Computed values

Ti2OsAl intermetallic in Pmma, #51 / DFT-r2SCAN / average volume per atom 15.2 Å³ per atom
TlV5S10 in Cm / DFT-r2SCAN / ρ 3.52 g/cm3 / signed distance to the hull of all other phases (positive above) 21 meV/atom / cohesive energy of the solid 4.45 eV/atom
Ce2Ho3Pa3O16 in Im-3m / DFT-HSE06 (remark: 4f levels left out) / theoretical direct band gap 3.62 eV
corundum-type Rh2O3 / r2SCAN+rVV10 / heat of formation -0.93 eV/atom; vs lab value: Rh2O3 (phase not stated): formation enthalpy -382.39 kJ/mol (298 K)
yttrium cobalt germanide (YCoGe) in P4/nmm, #129 / DFT-r2SCAN / rigidity modulus 56 GPa / Young's modulus 140 GPa
Si3O3(PO4)2 in P-3c1, #165 / r2SCAN+rVV10 / average volume per atom 12.7 Å³ per atom
Tc3P in I-4, (001) surface, slab: large / DFT-r2SCAN / meta-GGA (r2SCAN) adsorption energy for *N -1.44 eV / meta-GGA (r2SCAN) adsorption energy for *O -1.25 eV / r2SCAN adsorption energy of N relative to that of O -0.19 eV
cesium lead sulfide (Cs2PbS3) in C2/m, #12 / DFT-r2SCAN / average volume per atom 38.2 Å³ per atom
Ir2SbAsS2 in R3, #146 / the study of doping limits (r2SCAN+rVV10, against HSE06's band edges) / p-type doping limit above the VBM 0.15 eV / n-type dopability limit below the conduction-band minimum (CBM) -0.12 eV / larger of the n-type and p-type doping limits 0.15 eV
Sr3BiCuTi3O12 in Cc / DFT-r2SCAN / largest atom-resolved magnetic moment 0.91 μ_B / volume magnetization μ0M 0.00 T / energetic preference for ferromagnetism over the lowest-lying alternative ordering -153 meV per magnetic atom
Bi8In3IrTa3SbO28 in P1, #1 / DFT-HSE06 / heat of formation -1.66 eV/atom
CuZr2(AsO4)3 in R-3c, #167 / DFT-r2SCAN / average volume per atom 15.1 Å³ per atom
KHC2O in P1, #1 / r2SCAN+rVV10 / net magnetic moment μ 0.00 μB per atom
RbKMgSiTe2Se2 in Cmm2, #35 / DFT-HSE06 / theoretical E_gap 2.62 eV
Sc3Ru4Bi intermetallic in Im-3m, #229, (411) facet / r2SCAN+rVV10 / E_surf 2.32 J m⁻²
YThHfN3 in P3m1 / r2SCAN, for its lowest face / surface energy γ 1.34 J m⁻² / Φ 1.95 eV
Fe2MoSi in Fm-3m / DFT-r2SCAN / net magnetic moment μ 0.00 μB per atom
molybdenum nickel boride (Mo2Ni21B6) in Fm-3m, #225 / DFT-r2SCAN / rigidity modulus 103 GPa / Young's modulus 274 GPa
hafnium nickel tin antimonide (Hf7Ni8Sn4Sb4) in I-4m2, #119 / r2SCAN+rVV10 / net magnetic moment μ 0.00 μB per atom
nickel indium nitride (Ni3InN) in Pm-3m, #221 / DFT-r2SCAN / ρ 8.92 g/cm3 / signed distance to the hull of all other phases (positive above) -34 meV/atom / DOS at EF 0.30 per eV per atom
Hf3Ti5V intermetallic in P-62m, #189 / DFT-r2SCAN / heat of formation 0.03 eV/atom
gallium selenide (Ga2Se3) in P3m1, #156 / r2SCAN+rVV10 / ρ 5.33 g/cm3 / cohesive energy of the solid 3.44 eV/atom; vs lab value: Ga2Se3 (phase not stated): cohesive energy 3.37 eV per atom (heats of formation)
Ni4Pt3 intermetallic in R-3m, #166, (0001) facet / DFT-r2SCAN / electron work function 5.16 eV
Ta2NiPt3 intermetallic in Pmm2, #25 / DFT-r2SCAN / rigidity modulus 92 GPa / Young's modulus 248 GPa